Calculated properties

| formula | case | method | remark | result |
|---|---|---|---|---|
| thermal ALD of NiAl on Al-terminated NiAl(100) from Ni(EtCp)2, then AlH3(N(CH3)3) | doses: 10 Pa for 2 s then 100 Pa for 10 s, with 5 s purges | a mean-field microkinetic model on r2SCAN+rVV10//rev-vdW-DF2 (worse than guessing on published processes) | this model missed its lab check; the model has no sink for the precursor's carbon, so any that stays limits growth; the cycles deposit an excess of the co-reactant's metal, off the film's composition, with solid Al4C3 favoured | net growth per cycle of aluminum at a deposition temperature of 300 °C 230000 atoms/nm²; net growth per cycle of nickel at a deposition temperature of 300 °C 0.24 atoms/nm² |
| thermal ALD of CuAl2 on Al/Cu-terminated θ-CuAl2(101) from Cu(hfac)(vtms), then AlH3(N(CH3)3) | doses: 10 Pa for 2 s then 100 Pa for 10 s, with 5 s purges, hfac: hexafluoroacetylacetonate, vtms: vinyltrimethylsilane, SiC5H12 | a mean-field microkinetic model on RPBE//rev-vdW-DF2 (worse than guessing on published processes) | this model missed its lab check; the precursor already loosens a ligand as it lands; the model has no sink for the precursor's carbon, so any that stays limits growth; some by-products' volatility is assumed; saturation is unsure, as dense layers rebuild the surface; the cycles deposit an excess of the co-reactant's metal, with solid Al2O3 favoured; the co-reactant alone keeps depositing its own metal; not yet steady | net growth per cycle of aluminum at a deposition temperature of 300 °C 1800 atoms/nm²; net growth per cycle of copper at a deposition temperature of 300 °C 0.018 atoms/nm²; net growth per cycle of aluminum at a deposition temperature of 400 °C 1600 atoms/nm²; net growth per cycle of copper at a deposition temperature of 400 °C 0.00 atoms/nm² |
| thermal ALD of ZrAl3 on Al-terminated D023-ZrAl3(110) from ZrCpCl3, then Al(C2H5)3 | doses: 10 Pa for 2 s then 100 Pa for 10 s, with 5 s purges | a mean-field microkinetic model on optB88-vdW//rev-vdW-DF2 (worse than guessing on published processes) | this model missed its lab check; the model has no sink for the precursor's carbon, so any that stays limits growth; no growth of ZrAl3, with solid ZrC favoured; that may be false, as this functional puts deposition too far uphill | net growth per cycle of aluminum at a deposition temperature of 100 °C 0.00 atoms/nm²; net growth per cycle of zirconium at a deposition temperature of 100 °C 0.00 atoms/nm² |
| thermal ALD of CuAl on Al/Cu-terminated η2-CuAl(001) (axes b < c < a) from Cu(dmap)2, then Al(CH3CH(CH2)CH3)3 | doses: 10 Pa for 2 s then 100 Pa for 10 s, with 5 s purges, dmap: 1-dimethylamino-2-propoxide | a mean-field microkinetic model on RPBE//rev-vdW-DF2 (worse than guessing on published processes) | this model missed its lab check; growth from the precursor alone may be false; the precursor already loosens a ligand as it lands; the model has no sink for the precursor's carbon, so any that stays limits growth; saturation is unsure, as dense layers rebuild the surface; no growth of CuAl; that may be false, as this functional puts deposition too far uphill | net growth per cycle of aluminum at a deposition temperature of 100 °C 0.00 atoms/nm²; net growth per cycle of copper at a deposition temperature of 100 °C 0.00 atoms/nm² |
| thermal ALD of CoAl on Al/Co-terminated CoAl(110) from Co(iPr-dad)2, then AlH(CH3)2 | doses: 10 Pa for 2 s then 100 Pa for 10 s, with 5 s purges, iPr-dad: 1,4-diisopropyl-1,4-diazabutadiene | a mean-field microkinetic model on r2SCAN+rVV10//rev-vdW-DF2 (worse than guessing on published processes) | this model missed its lab check; the model has no sink for the precursor's carbon, so any that stays limits growth; the slab's lower magnetic state isn't used; no growth of CoAl, with solid C favoured; that may be false, as this functional puts deposition too far uphill | net growth per cycle of aluminum at a deposition temperature of 100 °C 0.00 atoms/nm²; net growth per cycle of cobalt at a deposition temperature of 100 °C 0.00 atoms/nm² |
| thermal ALD of Ni2Al3 on Al-terminated Ni2Al3(10-11) from Ni(iPr-amd)2, then Al(CH3CH(CH2)CH3)3 | doses: 10 Pa for 2 s then 100 Pa for 10 s, with 5 s purges, iPr-amd: N,N'-diisopropylacetamidinate | a mean-field microkinetic model on optB88-vdW//rev-vdW-DF2 (worse than guessing on published processes) | this model missed its lab check; the precursor already loosens a ligand as it lands; the model has no sink for the precursor's carbon, so any that stays limits growth; saturation is unsure, as dense layers rebuild the surface; no growth of Ni2Al3, with solid AlN favoured; that may be false, as this functional puts deposition too far uphill; the co-reactant alone keeps depositing its own metal | net growth per cycle of aluminum at a deposition temperature of 100 °C 0.00 atoms/nm²; net growth per cycle of nickel at a deposition temperature of 100 °C 0.00 atoms/nm² |